With HISS, we obtain for Ag2SrBaPAs in Imm2, #44 a computed electronic band gap of 1.0 eV. Calculations on Cs3AsS3 in R3m, #160 with r²SCAN+D4 yield a computed electronic band gap of 2.6 eV. With DFT-HSE06, we obtain for SnTiO4 in I-4m2, #119 (+1.5% isotropic strain within the (001) plane) a computed electronic band gap of 3.8 eV. Calculations on Ba2RhPd in R3m (+2.25% uniaxial strain along [1-100], other dimensions held) with optB88-vdW yield a computed electronic band gap of 0.0 eV. With DFT (LDA), we obtain for TiMnNiAl in F-43m a computed electronic band gap of 0.0 eV. Calculations on MgCa3Se4 in P-43m, #215 with DFT-HSE06 yield a computed electronic band gap of 3.7 eV. With DFT-r2SCAN, we obtain for HgLiAgSiS4 in I-4, #82 a computed electronic band gap of 1.4 eV. With DFT (LDA), we obtain for W2TaB6 in R-3m, #166 a computed electronic band gap of 0.0 eV.